Simulation summary

wurtzite AlN with B on 16.7% of the cation sites and Gd on 16.7% of the cation sites, stress-free, one quasi-random Al32B8Gd8N48 cell
functional: r²SCAN+rVV10
effective coordination number (ECN) of N: 2.6
mean bond length of nitrogen atoms: 1.750 angstrom

baddeleyite-type hafnium oxide, S_O defect, threefold O site, neutral, S relaxed off the site
functional: HSE06
distance r(S–Hf) to the nearest Hf (counting atoms neighbouring S or its initial position): 2.36 angstrom
S–Hf stretching force constant for the nearest Hf among the neighbors of S and of its initial site: 12.3 eV/Å²
d(S–Hf) for the 2nd closest Hf neighboring S or its starting site: 2.37 angstrom
S–Hf stretching force constant for the 2nd nearest Hf atom among the neighbors of S and of its initial site: 10.9 eV/Å²
interatomic distance from S to its 3rd nearest Hf among the neighbours of S and of its original site: 2.54 angstrom
S–Hf stretching force constant for the 3rd nearest Hf among the neighbors of S and of its initial site: 5.1 eV/Å²

4H-silicon carbide, H_i defect, 4H polytype, charge +1, Cs symmetry, local vibrational mode: the 3rd highest of 3, mostly of atoms other than the defect's H, in a phonon gap
functional: PBEsol at r²SCAN's lattice
remark: its lab check passed, but had no case like this
harmonic vibrational wavenumber: 648 1/cm

unsupported (001) nanosheet comprising 6 cationic layers of orthorhombic Pca21-ZrO2, polar axis c, 1×2 cell, with 2 × (OH⁻ added on the positive face and H⁺ added on the negative face), doped with 2 Al for Zr and 1 O vacancy per 53 Å² cell, dopants in the middle layers
functional: r²SCAN+rVV10
remark: not checked against measurements; the doped film is only metastable; sensitive to the arrangement of H; the k-mesh can miss a band edge
ionization potential of the positively poled surface: 6.89 eV
IP (P⁻ surface): 5.70 eV
EA of the positively polarized surface: 2.93 eV
EA (negative polar face): 1.74 eV
calculated Eg (counting any surface states): 4.0 eV

amorphous In-Ga-Zn-O (In:Ga:Zn = 2:3:1), Ga atom (bonded to 4 O at 1.84 to 1.86 Å), defect-free, quenched sample 1
functional: r2SCAN
remark: such values missed their lab check; a learned potential made the glass
⁷¹Ga quadrupolar coupling constant C_Q: -7.5 MHz
EFG asymmetry parameter η: 0.31

AlHCp adsorbed on Al/Ni-terminated NiAl(110)
functional: optB88-vdW//rev-vdW-DF2
remark: the same calculation in rev-vdW-DF2 missed its lab check; some starts fell apart, so it may be short-lived
energy of formation from Al(s), CH4(g) and H2(g): 4.57 eV

the gas-phase reaction InH2(OH) → InH2 + OH
functional: a collision-limit estimate on PBE0-D3(BJ)
remark: not checked against measurements
log₁₀ of the upper-bound high-pressure-limit rate coefficient in s⁻¹ at 200 °C: -23.8
log₁₀ of the upper-bound high-pressure-limit rate coefficient in s⁻¹ at 300 °C: -16.6
log₁₀ of the upper-bound high-pressure-limit rate coefficient in s⁻¹ at 400 °C: -11.6

sublimation Zn(C4H7O2)2(s) → Zn(C4H7O2)2(g) (C4H7O2 has SMILES CC(C)C(=O)[O-]), chain structure, space group P21, 4 formula units per primitive cell
functional: r²SCAN-D4//rev-vdW-DF2
remark: the same calculation in rev-vdW-DF2 missed its lab check on differences between like compounds; the volume may be wrong, to judge by measurements
static sublimation energy without vibrational contributions: 196.3 kJ/mol
subl. enthalpy (298 K, ΔE_static − 2RT approximation): 191.3 kJ/mol
van der Waals (D4) contribution to the static-lattice sublimation energy: 51.9 kJ/mol